Relaxed structures from a DFT study of the aqueous cleavage of the Sn-O bond of Sn(CH3)(OH)2-OSn(OH)2CH3 (a cluster model of a tin-oxo resist) by HBr; 3 further explicit waters, its parts already together

They can include metastable forms and fragments. Learned potentials proposed many of the starting structures.

The products' complex (1 Br, 2 C, 17 H, 8 O and 2 Sn atoms, singlet), relaxed in B3LYP-D4 in a continuum of water:
30
pbc="F F F"
C 2.574 -2.999 -1.41
Sn 1.277 -1.49 -0.663
O 0.356 -1.684 1.098
O 0.405 -0.143 -1.91
O 2.474 0.044 0.072
Sn -0.995 1.933 1.282
C -1.155 4.048 1.501
O 1.084 2.182 0.389
O 0.094 0.712 2.476
Br -3.256 1.228 2.511
O -1.555 0.985 -0.395
O -2.69 -1.454 -0.492
O -0.577 -2.786 -1.422
H 2.312 -3.947 -0.921
H 2.422 -3.071 -2.495
H 3.609 -2.715 -1.179
H 0.336 -0.831 1.594
H -0.782 0.701 -0.95
H -0.876 4.293 2.535
H -0.47 4.523 0.787
H -2.197 4.33 1.305
H 1.086 2.65 -0.462
H -0.428 0.449 3.251
H -3.446 -1.386 -1.095
H -0.128 -0.589 -2.587
H 3.22 0.236 -0.517
H 1.65 1.336 0.252
H -2.34 -0.524 -0.404
H -0.584 -3.684 -1.054
H -1.42 -2.348 -1.098

The reactants' complex (1 Br, 2 C, 17 H, 8 O and 2 Sn atoms, singlet), relaxed in B3LYP-D4 in a continuum of water:
30
pbc="F F F"
C -3.591 0.529 -0.928
Sn -1.478 0.634 -0.907
O -1.281 2.657 0.027
O -0.366 1.304 -2.424
O -0.4 -0.021 0.629
Sn 1.489 0.484 1.073
C 2.31 -0.151 2.924
O 2.586 1.006 -0.526
O 1.953 -1.789 0.265
Br 1.821 -1.277 -3.038
O -1.224 -1.498 -1.782
O 0.873 2.456 1.377
O -0.67 -2.66 0.638
H -3.986 1.519 -0.666
H -3.902 0.229 -1.937
H -3.888 -0.224 -0.187
H -1.278 3.405 -0.593
H 0.292 0.639 -2.711
H 1.757 -1.043 3.246
H 2.199 0.665 3.65
H 3.368 -0.392 2.76
H 2.489 0.379 -1.269
H 1.169 -2.344 0.474
H 1.993 -1.789 -0.718
H -0.359 -1.574 -2.255
H -1.151 -2.135 -1.027
H -0.397 2.696 0.563
H 1.567 3.103 1.175
H -1.205 -3.119 1.303
H -0.689 -1.69 0.864
